Computed values

Formula & Space group & Method & Plasma frequency [eV] & r.m.s. Fermi speed [×10⁵ m/s] & ρ$_{0}$ × λ [×10⁻¹⁶ Ω m²] & ħω_p,min [eV] & Largest intraband plasma frequency [eV] & Figure of merit ρλ along the optimal transport axis [×10⁻¹⁶ Ω m²] \\
\hline
Fe13Ni3 & Amm2 & DFT (r2SCAN) & 5.91 & 4.82 & 11.2 & 5.89 & 5.93 & 11.1 \\
BaRuSn3 & I4mm & DFT (r2SCAN) & 3.20 & 3.56 & 19.2 & 2.99 & 3.59 & 17.5 \\